DFT results

Formula; Space group; Case; Method; Result
Ba2LaNbO6; C2/m; (010) plane strained biaxially by +1.5%; r²SCAN; "energy difference ΔE with respect to the unstrained lattice 4.737 meV atom⁻¹; avg. in-plane stress (+ = tension) 3.243 GPa"
MgCdSe2; R3m; +1% biaxial strain in (10-10), no Poisson relaxation; PBEsol; "energy difference ΔE with respect to the unstrained lattice 1.947 meV atom⁻¹; avg. in-plane stress (+ = tension) 1.134 GPa"
TiMo3N2; Imm2; (001) plane strained biaxially by +2%; PET-MAD-S 1.6 (machine-learned potential); "energy difference ΔE with respect to the unstrained lattice 12.34 meV atom⁻¹; avg. in-plane stress (+ = tension) 7.889 GPa"
Pt3IrGe2Si2; Pm; +3% biaxial strain in (010), no Poisson relaxation; PET-MAD-S 1.6 (machine-learned potential); "energy difference ΔE with respect to the unstrained lattice 30.24 meV atom⁻¹; avg. in-plane stress (+ = tension) 9.790 GPa"
TaMoS4; -; nanosheet, uniaxial strain ε_yy = +0.5%, y in-plane and ⊥ shortest lattice vector; PET-OMAD-S (machine-learned potential); "energy difference ΔE with respect to the unstrained lattice 0.214 meV atom⁻¹; uniaxial stress as force per unit width (positive for tension) 0.456 N/m"
Ga2SiO5; Pnnm; (010) plane strained biaxially by -0.5%; PBE; "energy difference ΔE with respect to the unstrained lattice 0.537 meV atom⁻¹; avg. in-plane stress (+ = tension) -1.175 GPa"
low cristobalite (silicon dioxide); -; +3.38% shear, axes [110] and [001]; PET-OMat-S+D3(BJ) (machine-learned potential); "energy difference ΔE with respect to the unstrained lattice 3.466 meV atom⁻¹; shear stress σ_s 2.348 GPa"
InSbSe2Te; R3m; (0001) plane strained biaxially by +2%; PBE+D3(BJ); "energy difference ΔE with respect to the unstrained lattice 5.276 meV atom⁻¹; avg. in-plane stress (+ = tension) 1.502 GPa"